- powellite (CaMoO4): DFT-r2SCAN density 4.27 g/cm³, energy above competing phases -186 meV/atom, cohesive energy 5.93 eV/atom [measured: density = 4.35 g/cm³]
- Rh2Ir3 (space group I4/mmm): DFT-r2SCAN density 18.55 g/cm³, energy above competing phases 11 meV/atom, cohesive energy 6.47 eV/atom, states at Fermi level 1.09 per eV per atom
- tetragonal Ti3Tc2Zn (space group No. 123): DFT-r2SCAN density 7.43 g/cm³, energy above competing phases 2 meV/atom, cohesive energy 5.15 eV/atom, states at Fermi level 0.74 per eV per atom
- PbSb2O6-type CaSb2O6 (space group No. 162): DFT-r2SCAN density 5.24 g/cm³, cohesive energy 4.76 eV/atom
- orthorhombic Y3Ni2Ga9 (space group No. 71): DFT-r2SCAN density 6.91 g/cm³, energy above competing phases 30 meV/atom, cohesive energy 3.99 eV/atom, states at Fermi level 0.30 per eV per atom
- trigonal K3GaV2O8 (space group No. 164): r2SCAN+rVV10 density 3.51 g/cm³, energy above competing phases -1 meV/atom, cohesive energy 5.21 eV/atom
- cubic Dy3Au3Sb4 (space group No. 220): DFT-r2SCAN density 10.79 g/cm³, energy above competing phases -48 meV/atom
- orthorhombic Sr4ZnSi3 (space group No. 25): DFT-r2SCAN density 3.60 g/cm³, energy above competing phases 51 meV/atom, cohesive energy 3.29 eV/atom, states at Fermi level 0.34 per eV per atom
- orthorhombic Ni5Pt2 (space group No. 65): DFT-r2SCAN density 13.41 g/cm³, energy above competing phases 3 meV/atom, cohesive energy 5.04 eV/atom, states at Fermi level 1.25 per eV per atom
- triclinic Ba12TiRu3O28 (space group No. 1): DFT-r2SCAN density 5.81 g/cm³, energy above competing phases 186 meV/atom, cohesive energy 5.00 eV/atom
- rhombohedral ordered Cd0.8Zn0.2Se (space group No. 160): DFT-r2SCAN density 5.48 g/cm³, energy above competing phases 18 meV/atom, cohesive energy 2.60 eV/atom
- cubic TbCu4Ag (space group No. 216): DFT-r2SCAN density 9.74 g/cm³, energy above competing phases -37 meV/atom, states at Fermi level 0.54 per eV per atom